Calculated properties

formula & space group & case & functional & remark & net magnetic moment [μB/atom] \\
\hline
intermetallic Fe2Pt & C2/m, no. 12 & - & DFT-LDA & - & 1.90 \\
Hf2CoIn & P4/mmm & - & DFT-LDA & - & 0.04 \\
CrTa4NbGe6 (chromium tantalum niobium germanide) & P2/m, no. 10 & - & HSE & - & 0.25 \\
Cu2UP2O10 & C2/m, no. 12 & (010) in-plane biaxial strain of +3%, no out-of-plane cell relaxation & HSE & - & 0.00 \\
MgMn5Te6 & P3m1 & - & MVS & - & 2.08 \\
ZrMn2CSi & Cmcm, no. 63 & AFM stacking of FM (100) layers & r²SCAN & - & 0.00 \\
CoMn7B4 (cobalt manganese boride) & Amm2, no. 38 & using the CoNi7B4 cell parameters & GGA-PBEsol & doubtful & 0.21 \\
Co2Gd2B3C & P1, no. 1 & pressure: 1.5 GPa & HSE & - & 2.07 \\